First-principles data

- NaCu4S4 [P-3m1], r2SCAN structure: PBEsol + Boltzmann transport with a constant mean free path (remark: not checked against measurements) orbital MR (B ⊥ I, Bλ = 100 T nm, three-axis average) 1.1 %, orbital MR (B ⊥ I, Bλ = 1000 T nm, three-axis average) 47 %, orbital Δρ/ρ (B ∥ I, three-axis average, Bℓ = 100 T nm) 1.6 %, orbital Δρ/ρ (B ∥ I, three-axis average, Bℓ = 1000 T nm) 32 %
- calcium silver germanide (CaAg2Ge2) [I4/mmm], r2SCAN-relaxed structure: HSE06 + Boltzmann transport with a constant mean free path (remark: not checked against measurements) orbital MR (B ⊥ I, Bλ = 100 T nm, three-axis average) 0.66 %, orbital MR (B ⊥ I, Bλ = 1000 T nm, three-axis average) 22 %, orbital Δρ/ρ (B ∥ I, three-axis average, Bℓ = 100 T nm) 0.30 %, orbital Δρ/ρ (B ∥ I, three-axis average, Bℓ = 1000 T nm) 12 %
- Mo3Sb7 [Im-3m], r2SCAN structure: r2SCAN+SOC + Boltzmann transport with a constant mean free path (remark: not checked against measurements) orbital MR (B ⊥ I, Bλ = 100 T nm, three-axis average) 2.4 %, orbital MR (B ⊥ I, Bλ = 1000 T nm, three-axis average) 59 %, orbital Δρ/ρ (B ∥ I, three-axis average, Bℓ = 100 T nm) 1.3 %, orbital Δρ/ρ (B ∥ I, three-axis average, Bℓ = 1000 T nm) 22 %
- Pt5InAs [P4/mmm], r2SCAN structure: LAK + Boltzmann transport with a constant mean free path (remark: not checked against measurements) orbital MR (B ⊥ I, Bλ = 100 T nm, three-axis average) 1.5 %, orbital MR (B ⊥ I, Bλ = 1000 T nm, three-axis average) 47 %, orbital Δρ/ρ (B ∥ I, three-axis average, Bℓ = 100 T nm) 0.34 %, orbital Δρ/ρ (B ∥ I, three-axis average, Bℓ = 1000 T nm) 12 %
- lanthanum ruthenium silicide (LaRu2Si2) [I4/mmm], r2SCAN-relaxed structure: r2SCAN + Boltzmann transport with a constant mean free path (remark: not checked against measurements) orbital MR (B ⊥ I, Bλ = 100 T nm, three-axis average) 0.55 %, orbital MR (B ⊥ I, Bλ = 1000 T nm, three-axis average) 19 %, orbital Δρ/ρ (B ∥ I, three-axis average, Bℓ = 100 T nm) 0.19 %, orbital Δρ/ρ (B ∥ I, three-axis average, Bℓ = 1000 T nm) 3.7 %
- yttrium platinum silicide (YPtSi) [Pnma], structure optimized with r2SCAN, axes chosen so that c > a > b: r2SCAN + Boltzmann transport with a constant mean free path (remark: not checked against measurements) orbital MR (B ⊥ I, Bλ = 100 T nm, three-axis average) 2.4 %, orbital MR (B ⊥ I, Bλ = 1000 T nm, three-axis average) 53 %, orbital Δρ/ρ (B ∥ I, three-axis average, Bℓ = 100 T nm) 1.5 %, orbital Δρ/ρ (B ∥ I, three-axis average, Bℓ = 1000 T nm) 25 %
- D1a WNi4, r2SCAN-relaxed structure: LAK + Boltzmann transport with a constant mean free path (remark: not checked against measurements) orbital MR (B ⊥ I, Bλ = 100 T nm, three-axis average) 0.85 %, orbital MR (B ⊥ I, Bλ = 1000 T nm, three-axis average) 24 %, orbital Δρ/ρ (B ∥ I, three-axis average, Bℓ = 100 T nm) 0.34 %, orbital Δρ/ρ (B ∥ I, three-axis average, Bℓ = 1000 T nm) 15 %
- barium antimonide (BaSb2) [P2_1/m], structure optimized with r2SCAN, axes chosen so that c > a > b: r2SCAN + Boltzmann transport with a constant mean free path (remark: not checked against measurements; without dispersion, so weakly bound layers or chains may lie too far apart; its Fermi surface is small, so slight doping could change this greatly) orbital MR (B ⊥ I, Bλ = 100 T nm, three-axis average) 5.9 %, orbital MR (B ⊥ I, Bλ = 1000 T nm, three-axis average) 180 %, orbital Δρ/ρ (B ∥ I, three-axis average, Bℓ = 100 T nm) 2.4 %, orbital Δρ/ρ (B ∥ I, three-axis average, Bℓ = 1000 T nm) 25 %
- Sr-Sn compound Sr3Sn5 [Cmcm], structure optimized with r2SCAN, axes chosen so that c > a > b: LAK + Boltzmann transport with a constant mean free path (remark: not checked against measurements) orbital MR (B ⊥ I, Bλ = 100 T nm, three-axis average) 3.5 %, orbital MR (B ⊥ I, Bλ = 1000 T nm, three-axis average) 89 %, orbital Δρ/ρ (B ∥ I, three-axis average, Bℓ = 100 T nm) 1.9 %, orbital Δρ/ρ (B ∥ I, three-axis average, Bℓ = 1000 T nm) 34 %
- alpha-V3S, r2SCAN-relaxed structure: r2SCAN + Boltzmann transport with a constant mean free path (remark: not checked against measurements) orbital MR (B ⊥ I, Bλ = 100 T nm, three-axis average) 1.7 %, orbital MR (B ⊥ I, Bλ = 1000 T nm, three-axis average) 57 %, orbital Δρ/ρ (B ∥ I, three-axis average, Bℓ = 100 T nm) 1.1 %, orbital Δρ/ρ (B ∥ I, three-axis average, Bℓ = 1000 T nm) 35 %
- Hf-Re compound HfRe2 [P6_3/mmc], r2SCAN-relaxed structure: HSE06 + Boltzmann transport with a constant mean free path (remark: not checked against measurements) orbital MR (B ⊥ I, Bλ = 100 T nm, three-axis average) 1.0 %, orbital MR (B ⊥ I, Bλ = 1000 T nm, three-axis average) 32 %, orbital Δρ/ρ (B ∥ I, three-axis average, Bℓ = 100 T nm) 0.27 %, orbital Δρ/ρ (B ∥ I, three-axis average, Bℓ = 1000 T nm) 5.2 %
- Heusler Ni2HfGa, r2SCAN-relaxed structure: r2SCAN + Boltzmann transport with a constant mean free path (remark: not checked against measurements) orbital MR (B ⊥ I, Bλ = 100 T nm, three-axis average) 1.4 %, orbital MR (B ⊥ I, Bλ = 1000 T nm, three-axis average) 40 %, orbital Δρ/ρ (B ∥ I, three-axis average, Bℓ = 100 T nm) 0.91 %, orbital Δρ/ρ (B ∥ I, three-axis average, Bℓ = 1000 T nm) 15 %